## non-crystalline In–Ga–Zn oxide with [In]:[Ga]:[Zn] = 5:1:6, Zn atom (bonded to 4 O; 3.45 Å from the defect) at an O vacancy holding one H (charge +1; as H on metal; the missing O was bonded to 3 In; nearest metals In at 2.1 Å, In at 2.3 Å, In at 2.5 Å, Zn at 3.4 Å and In at 3.5 Å)
r2SCAN results
remark: such values missed their lab check; a learned potential made the glass
quadrupole coupling C_Q of ⁶⁷Zn: 18.9 MHz
field-gradient asymmetry η: 0.50

## gallium zinc oxide (amorphous, 1 Ga per 2 Zn), Zn atom (bonded to 5 O; 3.15 Å from the defect) at interstitial H (charge +1; as a hydroxyl; nearest metals Zn at 2.5 Å, Ga at 2.5 Å, Zn at 2.6 Å, Zn at 2.9 Å and Zn at 3.1 Å)
r2SCAN results
remark: such values missed their lab check; a learned potential made the glass
quadrupole coupling C_Q of ⁶⁷Zn: 16.6 MHz
field-gradient asymmetry η: 0.28

## amorphous In-Zn oxide (In:Zn = 1:1), Zn atom (bonded to 4 O; 3.31 Å from the defect) at an O vacancy holding one H (charge +1; as H on metal; the missing O was bonded to 1 In and 2 Zn; nearest metals Zn at 1.7 Å, Zn at 1.9 Å, In at 2.2 Å, Zn at 3.3 Å and Zn at 3.5 Å)
r2SCAN results
remark: such values missed their lab check; a learned potential made the glass
quadrupole coupling C_Q of ⁶⁷Zn: 16.4 MHz
field-gradient asymmetry η: 0.37

## amorphous In-Ga-Zn oxide (In:Ga:Zn = 1:2:1), Zn atom (bonded to 4 O; 3.72 Å from the defect) at interstitial H (charge -1; as a hydroxyl; nearest metals Zn at 2.3 Å, Ga at 2.6 Å, In at 2.7 Å, In at 2.7 Å and In at 2.8 Å)
HSE06 on r2SCAN geometries results
remark: such values missed their lab check; a learned potential made the glass; metals trap two of the electrons, and in HSE06 such forms are almost never as stable as charge +1; includes a lasting rearrangement of the glass
quadrupole coupling C_Q of ⁶⁷Zn: 17.5 MHz

## amorphous In-Ga-Zn oxide (In:Ga:Zn = 2:1:2), Zn atom (bonded to 4 O; 2.68 Å from the defect) at an O vacancy holding one H (charge +1; as H on metal; the missing O was bonded to 1 In, 1 Ga and 1 Zn; nearest metals Ga at 1.9 Å, Zn at 2.2 Å, Zn at 2.7 Å, In at 3.0 Å and Ga at 3.7 Å)
r2SCAN results
remark: such values missed their lab check; a learned potential made the glass
quadrupole coupling C_Q of ⁶⁷Zn: 20.8 MHz
field-gradient asymmetry η: 0.67

## gallium zinc oxide (amorphous, 1 Ga per 1 Zn), Zn atom (bonded to 4 O; 3.66 Å from the defect) at an O vacancy holding two H (charge +2; as one H on metal and a hydroxyl; the missing O was bonded to 1 Ga and 2 Zn; nearest metals Ga at 1.7 Å, Zn at 2.1 Å, Zn at 2.1 Å, Zn at 2.9 Å and Zn at 3.8 Å)
r2SCAN results
remark: such values missed their lab check; a learned potential made the glass
quadrupole coupling C_Q of ⁶⁷Zn: 23.3 MHz
field-gradient asymmetry η: 0.87

## indium zinc oxide (amorphous, 1 In per 3 Zn), Zn atom (bonded to 4 O; 3.65 Å from the defect) at interstitial H (charge +1; as a hydroxyl; nearest metals Zn at 2.3 Å, In at 2.5 Å, In at 2.5 Å, In at 2.7 Å and In at 2.8 Å)
HSE06 on r2SCAN geometries results
remark: such values missed their lab check; a learned potential made the glass
quadrupole coupling C_Q of ⁶⁷Zn: -6.3 MHz

## indium zinc oxide (amorphous, 1 In per 5 Zn), Zn atom (neighbours O at 1.89 and 1.89 Å; H at 1.60 Å; nearest metal Zn at 2.81 Å; 1.6 Å from the defect) at an O vacancy holding two H (charge 0; as two H on metals; the missing O was bonded to 2 In and 2 Zn; nearest metals Zn at 1.9 Å, In at 2.2 Å, In at 2.5 Å, Zn at 2.7 Å and Zn at 3.6 Å)
LAK on r2SCAN geometries results
remark: such values missed their lab check; a learned potential made the glass
quadrupole coupling C_Q of ⁶⁷Zn: 55.5 MHz
field-gradient asymmetry η: 0.27

## amorphous Ga-Zn oxide (Ga:Zn = 1:5), Zn atom (bonded to 4 O; 2.88 Å from the defect) at an O vacancy holding one H (charge -1; as H on metal; the missing O was bonded to 1 Ga and 2 Zn; nearest metals Ga at 1.5 Å, Zn at 1.5 Å, Zn at 1.9 Å, Zn at 3.1 Å and Zn at 3.2 Å)
r2SCAN results
remark: such values missed their lab check; a learned potential made the glass; it may ionize in a larger cell; metals trap two of the electrons, and in HSE06 such forms are almost never as stable as charge +1
quadrupole coupling C_Q of ⁶⁷Zn: -20.3 MHz
field-gradient asymmetry η: 0.75

## indium zinc oxide (amorphous, 2 In per 1 Zn), Zn atom (bonded to 3 O; to 4 O without the defect; 3.25 Å from the defect) at interstitial H (charge -1; as a hydroxyl; nearest metals In at 2.2 Å, In at 2.5 Å, Zn at 2.5 Å, In at 2.9 Å and Zn at 3.2 Å)
HSE06 on r2SCAN geometries results
remark: such values missed their lab check; a learned potential made the glass; it may ionize in a larger cell; metals trap two of the electrons, and in HSE06 such forms are almost never as stable as charge +1
quadrupole coupling C_Q of ⁶⁷Zn: 49.5 MHz

## indium zinc oxide (amorphous, 5 In per 1 Zn), Zn atom (bonded to 4 O at 1.91 to 2.05 Å), quenched structure 6, no defects
HSE06 on r2SCAN geometries results
remark: such values missed their lab check; a learned potential made the glass
quadrupole coupling C_Q of ⁶⁷Zn: 24.0 MHz

## non-crystalline In–Ga–Zn oxide with [In]:[Ga]:[Zn] = 1:3:6, Zn atom (bonded to 4 O; 1.85 Å from the defect) at an O vacancy (charge 0; the missing O was bonded to 1 Ga and 3 Zn; nearest metals Ga at 1.4 Å, Zn at 1.7 Å, Zn at 1.8 Å, Zn at 2.5 Å and Zn at 3.5 Å)
HSE06 on r2SCAN geometries results
remark: such values missed their lab check; a learned potential made the glass
quadrupole coupling C_Q of ⁶⁷Zn: 23.3 MHz